crystal; theory; remark; shortest F–Mo interatomic distance at charge -1 [Å]; Bader charge of the F atom in charge state -1 [e]
F on Te's site in free-standing monolayer 2H-MoTe2; HSE06; such sites, shapes and spins missed their lab check; 2.14; -0.77